{"formula": "(100) Ge2MgSrZn surface", "sg": "I-4m2", "case": "d_slab = 6.6 Å", "xc": "PBEsol", "vacuum work function [eV]": 3.8}
{"formula": "Ca3Pd2Au", "sg": "Cmmm", "case": "(010) surface, 14.8 Å film", "xc": "r²SCAN", "vacuum work function [eV]": 2.7}
{"formula": "(100) IrPt surface", "sg": "P4/nmm", "case": "d_slab = 5.5 Å", "xc": "vdW-DF3-opt2", "vacuum work function [eV]": 5.8}
{"formula": "(110) As2CrMo surface", "sg": "Pmc2_1", "case": "d_slab = 8.7 Å", "xc": "PBEsol", "remark": "doubtful", "vacuum work function [eV]": 4.9}
{"formula": "(110) AlCu2Ta surface", "sg": "P4/mmm", "case": "d_slab = 6.1 Å", "xc": "PBEsol", "vacuum work function [eV]": 4.5}
{"formula": "(001) Pt3Si surface", "sg": "Pnma", "case": "d_slab = 11.0 Å", "xc": "r²SCAN", "vacuum work function [eV]": 5.1}
{"formula": "(10-11) Pd3Rh2 surface", "sg": "R-3m", "case": "d_slab = 9.4 Å", "xc": "r2SCAN+D3(BJ)", "vacuum work function [eV]": 4.9}
{"formula": "Nb3Se8W", "sg": "Cm", "case": "ultrathin sheet, layer number N = 1", "xc": "rVV10", "vacuum work function [eV]": 5.5}